Computed values

When the Sb recoil in GaSb in F-43m (bonded to 4 Ga, 144-atom cell at 0 K, kicked along [0.32 -0.48 1], 26° from pointing at a bonded neighbour, on a line that passes 1.2 Å from the Ga atom 2.4 Å ahead, one trajectory after a recoil of 11.9 eV) is calculated with PBEsol on r2SCAN geometries (remark: not checked against measurements), the stored energy of the relaxed damage is 3.18 eV. When the etch step (*Ge)(*GeH)2Ge(CH3) + H2O(g) → (*Ge)(*GeH)Ge(CH3)(OH) + *GeH2 (H2O breaking the Ge-Ge chain bond) on (110) surface of germanium with every outermost atom terminated by a single hydrogen atom (1.36 nm² cell) is calculated with RPBE//r2SCAN+rVV10 (remark: not checked against measurements), the pre-reaction adsorption energy (negative = favorable) is 0.00 eV, the E_rxn (product minus isolated reactants) is 2.01 eV and the relative energy of the product at the best site found (separated reactants as zero) is 1.88 eV. When a C–Y defect pair (C_O–Y_Zr) in ordered Hf0.5Zr0.5O2 in Pc (polar orthorhombic phase, Hf and Zr in alternate (001) planes, charge +2, spin 1/2, on the O site with 2 Hf and 2 Zr at a mean 2.19 Å, about C1 symmetry, nucleus: C with 2 O at 1.38 to 1.39 Å, 1 Hf at 2.26 Å and 2 Zr at 2.34 to 2.75 Å, part of the defect and with the most spin) is calculated with HSE, the principal ¹³C hyperfine coupling constant of smallest magnitude is 8.32 MHz, the middle principal component of the carbon-13 HFC tensor (ordered by magnitude) is 12.0 MHz, the principal ¹³C hyperfine coupling constant of largest magnitude is 199 MHz and the core-polarization contribution to the ¹³C isotropic hyperfine coupling constant is -70.6 MHz. We ran r2SCAN on HSE06 geometries on Sc on Al's site next to Y on Al's site in wurtzite AlN in P63mc (charge -1, spin 1/2, about C1 symmetry, nucleus: Y with 5 N at 2.15 to 3.00 Å, part of the defect, 3.05 Å from the atom with the most spin) and found that its ∫(ρ↑ − ρ↓) dV over the atom's Voronoi cell is 0.209 electrons. We ran GGA-PBEsol on the band of the bend of OH bonded to Si (3 modes per cell) at the reacting site after the step O-H* + Mo(NMe2)4 → O-Mo(NMe2)3* + HNMe2 on α-cristobalite SiO2(101) with a single-silanol density of 4.9 nm⁻² (1.6 nm² cell) (remark: such values missed their lab check in r2SCAN+rVV10; the product may have lower forms) and found that its ω_harm (intensity-weighted mean) is 1036 cm-1. When an H atom (of a hydroxyl; nearest O at 0.994 and 1.68 Å; its O has Ga at 2.02 Å (which has 5 O), In at 2.17 Å (6 O), In at 2.21 Å (6 O)) at interstitial H (charge +1; as a hydroxyl; nearest metals Ga at 2.4 Å, Ga at 2.6 Å, Ga at 2.6 Å, In at 2.6 Å and In at 2.9 Å) in amorphous In-Ga-Zn oxide (In:Ga:Zn = 3:2:1) is calculated with LAK on r2SCAN geometries (remark: such values missed their lab check, which had only other elements; a learned potential made the glass), the ²H NMR quadrupolar coupling parameter C_Q is 0.199 MHz and the η_Q is 0.06. We ran RPBE on Ti diffusion along the Σ3 (111)[1-10] symmetric tilt grain boundary in fcc Rh (remark: the same calculation in r2SCAN missed its lab check) and found that its energy of Ti in the substitutional position above its ground-state configuration there is 0.00 eV and its excess energy of the Ti_Rh–V_Rh defect complex over the most favorable Ti state there is 1.39 eV. When a Li–F defect pair (Li_Zn–F_i) in InGaZnO4 in P2/m (Ga and Zn ordered in rows, charge +1, spin 3/2, about C1 symmetry, nucleus: Ga with 5 O at 1.85 to 2.07 Å, 4.31 Å from the atom with the most spin) is calculated with HSE, the ⁶⁹Ga quadrupole coupling constant is 10.8 MHz, the quadrupolar asymmetry parameter η_Q is 0.86, the ∫(ρ↑ − ρ↓) dV over the atom's Voronoi cell is -0.013 electrons, the s-projected spin magnetization within the atom's PAW sphere is -0.007 electrons, the spin-up minus spin-down p occupation in the atom's PAW sphere is -0.010 electrons and the integrated d spin density inside the atomic PAW sphere is 0.001 electrons.